Ca$_3$Ag$_2$Al$_4$ in C2/m; r2SCAN; orbital-resolved DOS at E$_F$ for Ca 3d (eV⁻¹ per Ca atom) 0.36; orbital-resolved DOS at E$_F$ for Ag 4d (eV⁻¹ per Ag atom) 0.046; orbital-resolved DOS at E$_F$ for Al 3p (eV⁻¹ per Al atom) 0.52
Hf$_2$Ru$_3$In in P4/mmm; r2SCAN; orbital-resolved DOS at E$_F$ for Hf 5d (eV⁻¹ per Hf atom) 0.27; orbital-resolved DOS at E$_F$ for Ru 4d (eV⁻¹ per Ru atom) 0.31; orbital-resolved DOS at E$_F$ for In 5s (eV⁻¹ per In atom) 0.029; orbital-resolved DOS at E$_F$ for In 5p (eV⁻¹ per In atom) 0.23
W2Ir9Pd in P4/mmm; r2SCAN; orbital-resolved DOS at E$_F$ for W 5d (eV⁻¹ per W atom) 0.30; orbital-resolved DOS at E$_F$ for Ir 5d (eV⁻¹ per Ir atom) 0.55; orbital-resolved DOS at E$_F$ for Pd 4d (eV⁻¹ per Pd atom) 0.59
TlBa$_2$Ca$_3$Cu$_4$O$_{11}$ in Pmm2; r2SCAN; orbital-resolved DOS at E$_F$ for Tl 6s (eV⁻¹ per Tl atom) 0.004; orbital-resolved DOS at E$_F$ for Tl 6p (eV⁻¹ per Tl atom) 0.006; orbital-resolved DOS at E$_F$ for Ba 5d (eV⁻¹ per Ba atom) 0.006; orbital-resolved DOS at E$_F$ for Ca 3d (eV⁻¹ per Ca atom) 0.004; orbital-resolved DOS at E$_F$ for Cu 3d (eV⁻¹ per Cu atom) 0.29; orbital-resolved DOS at E$_F$ for O 2p (eV⁻¹ per O atom) 0.15
Ag$_4$S$_2$F$_3$ in C2/c; r2SCAN; orbital-resolved DOS at E$_F$ for Ag 4d (eV⁻¹ per Ag atom) 0.21; orbital-resolved DOS at E$_F$ for S 3p (eV⁻¹ per S atom) 0.59; orbital-resolved DOS at E$_F$ for F 2p (eV⁻¹ per F atom) 0.060
LaPdAl$_3$ in I$\bar{4}$m2; r2SCAN; orbital-resolved DOS at E$_F$ for La 5d (eV⁻¹ per La atom) 0.78; orbital-resolved DOS at E$_F$ for La 4f (eV⁻¹ per La atom) 0.066; orbital-resolved DOS at E$_F$ for Pd 4d (eV⁻¹ per Pd atom) 0.22; orbital-resolved DOS at E$_F$ for Al 3p (eV⁻¹ per Al atom) 0.31
Y$_6$Bi$_2$AsTe$_3$ in C2/m; r²SCAN+rVV10; orbital-resolved DOS at E$_F$ for Te 5p (eV⁻¹ per Te atom) 0.067
MgTiCoRh in F$\bar{4}$3m; r2SCAN; orbital-resolved DOS at E$_F$ for Ti 3d (eV⁻¹ per Ti atom) 0.50; orbital-resolved DOS at E$_F$ for Co 3d (eV⁻¹ per Co atom) 0.26; orbital-resolved DOS at E$_F$ for Rh 4d (eV⁻¹ per Rh atom) 0.19